Calculated properties

hybrid DFT (HSE06) predicts that CaOsPtSi₂ (space group I4̄m2) has a DOS within ~0.2 eV of E_F of 0.234 states/eV per atom, a Hill shear modulus of 98.16 GPa, an E_Hill of 241.6 GPa, an elastic stiffness coefficient c11 of 300.9 GPa, an elastic stiffness coefficient c12 of 111.3 GPa and an elastic stiffness coefficient c13 of 77.19 GPa.

DFT (r2SCAN) gives V4AgCuC2 (space group P-6m2) a DOS within ~0.2 eV of E_F of 0.707 states/eV per atom.